Computed values

HfBi (P2<sub>1</sub>3) / mBEEF / V/N: 23.1 A^3/atom
InAlAsSb (P4/mmm) / DFT-HSE06 / V/N: 23.2 A^3/atom